Calculated properties

formula; symmetry; case; theory; remark; formation energy E_f [eV]
GeSi2; Cm, monoclinic; neutral silicon vacancy (V_Si) (site 2 of 8), 36-atom supercell, Ge-rich conditions; PBEsol; doubtful; 2.92
SnGeSSe; Pm; neutral Se-on-S antisite (next to 3 Sn), 32-atom cell, from the pure elements; PET-OMat-S (machine-learned potential); doubtful: it includes the strain energy of another functional's geometry; 0.10
zinc aluminate spinel; Fd-3m, cubic; neutral interstitial lithium (Li_i), vs. pure elements, 28 atoms/cell; PBEsol+D3(BJ); doubtful: it includes the strain energy of another functional's geometry; 2.58
Zr2CN; P4/nmm, tetragonal; neutral native carbon interstitial (C_i), vs. pure elements, 32 atoms/cell; PBEsol; -; 4.19
CSi2O6; C2, monoclinic; neutral oxygen vacancy (V_O) (site 3 of 3), vs. pure elements, 36 atoms/cell; PBEsol; -; 4.61
ordered Al0.75In0.25; I4/mmm, tetragonal; neutral indium vacancy (V_In), 36-atom supercell, In-rich conditions; PBE; -; 0.26
Sb6Se4Te5; P1, triclinic; neutral antimony-on-tellurium antisite defect (Sb_Te) (site 4 of 5), vs. pure elements, 30 atoms/cell; PBE+D3(BJ); -; 0.53
ThAl3; P6_3/mmc, hexagonal; neutral aluminum vacancy (V_Al), 24-atom supercell, Th-rich conditions; r2SCAN+SOC; doubtful: it includes the strain energy of another functional's geometry; 0.83
ScAlSb2; R3m, rhombohedral; neutral aluminum-on-antimony antisite defect (Al_Sb) (next to 3 Al and 1 Sc), vs. pure elements, 28 atoms/cell; PBE; -; 2.37
HfSiC2; P3m1, trigonal; neutral silicon vacancy (V_Si) (site 2 of 3), vs. pure elements, 36 atoms/cell; RPBE; doubtful: it includes the strain energy of another functional's geometry; 6.23
TiMoN2; P-3m1, trigonal; neutral interstitial boron (B_i), vs. pure elements, 36 atoms/cell; PBEsol; -; 2.19
Cu3Sn; P6_3/mmc, hexagonal; neutral interstitial hydrogen (H_i), 24-atom supercell, Cu-rich conditions; LDA; doubtful: it includes the strain energy of another functional's geometry; 0.42
ordered TiSi0.75Ge0.25; P2/m, monoclinic; neutral silicon vacancy (V_Si) (site 2 of 3), vs. pure elements, 32 atoms/cell; LDA; doubtful: it includes the strain energy of another functional's geometry; 2.58
PbMgSeTe; R3m, rhombohedral; neutral tellurium vacancy (V_Te), vs. pure elements, 28 atoms/cell; PET-OMAD-S (machine-learned potential); -; 1.78
Tl4GeSnF12; P-3m1, trigonal; neutral interstitial copper (Cu_i), vs. pure elements, 36 atoms/cell; LDA; -; 3.31
Y2HfTiO7; Cm, monoclinic; neutral interstitial lithium (Li_i), vs. pure elements, 33 atoms/cell; PBEsol; -; 0.23
TlBiF4; P2_1, monoclinic; neutral thallium-on-bismuth antisite defect (Tl_Bi), vs. pure elements, 24 atoms/cell; AM05; doubtful: it includes the strain energy of another functional's geometry; 2.32
Mg2CdZnO4; P3m1, trigonal; neutral magnesium vacancy (V_Mg) (site 2 of 2), vs. pure elements, 32 atoms/cell; PET-OMat-S (machine-learned potential); -; 8.12
Ga3P2As; P3m1, trigonal; neutral arsenic-on-phosphorus antisite defect (As_P) (site 2 of 2), vs. pure elements, 24 atoms/cell; PBEsol; -; 0.20
Ni3RuSi8; Pm-3m, cubic; neutral nickel vacancy (V_Ni), vs. pure elements, 24 atoms/cell; PBEsol; -; 2.46
ordered Sn0.2Ge0.8Te; Cm, monoclinic; neutral tin-on-germanium antisite defect (Sn_Ge) (site 2 of 4), vs. pure elements, 30 atoms/cell; PBEsol; doubtful; -0.26
PtPd3Ni2Si3; Amm2, orthorhombic; neutral silicon-on-nickel antisite defect (Si_Ni), vs. pure elements, 36 atoms/cell; MACE-MPA-0 (machine-learned potential); -; 2.11
InLiO; P4/mmm, tetragonal; neutral indium vacancy (V_In), vs. pure elements, 24 atoms/cell; LDA; -; 1.37
tetragonal Bi2Pd; -; neutral bismuth-on-palladium antisite defect (Bi_Pd), 27-atom supercell at -1.2% equibiaxial strain parallel to (001), Bi-rich growth conditions; r2SCAN+SOC; doubtful: it includes the strain energy of another functional's geometry; 2.70
Al3As2Sb; P3m1, trigonal; neutral antimony vacancy (V_Sb) (site 2 of 2), vs. pure elements, 36 atoms/cell; PET-OMat-S (machine-learned potential); -; 2.42
Ti5Si3; P63/mcm; neutral Ti-on-Si antisite, 32-atom cell, Si-rich; PBEsol; -; 4.65
layered Li2MnO3; C2/m; neutral Li vacancy (site 2 of 3), 36-atom cell, from the pure elements; r2SCAN; doubtful: it includes the strain energy of another functional's geometry; 4.96
manganese diselenide; Pa-3, cubic; neutral manganese vacancy (V_Mn), 24-atom supercell, Mn-rich conditions; PBEsol; -; 1.14
Ti3Co3Ge2Si; P3, trigonal; neutral germanium vacancy (V_Ge) (next to 3 Co and 6 Ti), vs. pure elements, 27 atoms/cell; PET-MAD-S 1.6 (machine-learned potential); -; 2.91
ordered Sn0.25Si0.75C; P3m1, trigonal; neutral tin-on-silicon antisite defect (Sn_Si) (site 1 of 3), vs. pure elements, 32 atoms/cell; SevenNet-l3i5+D3(BJ) (machine-learned potential); -; 2.46
Bi3Te2Se; P3m1, trigonal; neutral tellurium vacancy (V_Te) (site 4 of 4), vs. pure elements, 36 atoms/cell; PBE+D4; doubtful: it includes the strain energy of another functional's geometry; 1.98
WSe2; -; neutral W vacancy in a sheet, 36-atom cell, W-rich; SevenNet-0 (machine-learned potential); -; 2.52